Computed values

According to r2SCAN+rVV10//rev-vdW-DF2, the reaction MoH2Cp2* + O* → MoH2(cyclo[CCHCHCHCH])(Cp)* + OH* on Mo(321) (remark: the same calculation in rev-vdW-DF2 missed its lab check; a much lower path may exist) has an energy barrier measured from the isolated adsorbed reactants of 2.38 eV.
At the rev-vdW-DF2 level, the reaction BF* + H* → HF* + B* on Ru(0001) (remark: this method missed its lab check) shows an energy barrier measured from the isolated adsorbed reactants of 2.47 eV.